{"compound": "amorphous InGaZnO4 of low density (4.75 g/cm³)", "system": "O atom (bonded to 2 Ga and 1 Zn at 1.85 to 2.22 Å), defect-free, quenched sample 5", "method": "HSE06 on r2SCAN geometries", "remark": "such values missed their lab check; a learned potential made the glass", "quadrupole coupling C_Q of ¹⁷O [MHz]": 6.22}
{"compound": "a-InZnO (In:Zn = 1:1)", "system": "O atom (bonded to 4 In at 2.11 to 2.32 Å), melt-quench model no. 3, without defects", "method": "r2SCAN", "remark": "such values missed their lab check; a learned potential made the glass", "quadrupole coupling C_Q of ¹⁷O [MHz]": -1.95, "field-gradient asymmetry η": 0.31}
{"compound": "amorphous In-Ga-Zn oxide (In:Ga:Zn = 1:3:6)", "system": "O atom (bonded to 3 Ga; 2.92 Å from the defect) at an O vacancy holding one H (charge +1; as H on metal; the missing O was bonded to 1 Ga and 3 Zn; nearest metals Ga at 1.7 Å, Zn at 2.1 Å, Zn at 2.4 Å, Zn at 2.8 Å and Zn at 3.3 Å)", "method": "r2SCAN", "remark": "such values missed their lab check; a learned potential made the glass", "quadrupole coupling C_Q of ¹⁷O [MHz]": 5.51, "field-gradient asymmetry η": 0.81}